Task: estimate the r2SCAN ΔSCF result for O-site C paired with a H interstitial in cubic indium(III) oxide (charge -1, atom: In with 1 C at 2.15 Å and 5 O at 2.20 to 2.28 Å, 2.2 Å from the defect) (remark: such values missed their lab check, which had only other elements).
Answer: In 3d core-level shift relative to the same site in the perfect crystal -0.75 eV, In 3d core-level shift with respect to the site-averaged pristine bulk value -0.74 eV, initial-state term of ΔEB(In 3d) (defective minus perfect crystal, same site) -0.50 eV and final-state contribution to the In 3d core-level shift relative to the same site in the perfect crystal -0.25 eV